We ran r²SCAN on Zr2Ti2GeSi [P4mm, tetragonal] and found that its Zr 4d projected DOS at the Fermi level (states/eV per Zr atom) is 0.64, its Ti 3d projected DOS at the Fermi level (states/eV per Ti atom) is 0.86, its Ge 4s projected DOS at the Fermi level (states/eV per Ge atom) is 0.004, its Ge 4p projected DOS at the Fermi level (states/eV per Ge atom) is 0.086 and its Si 3p projected DOS at the Fermi level (states/eV per Si atom) is 0.078.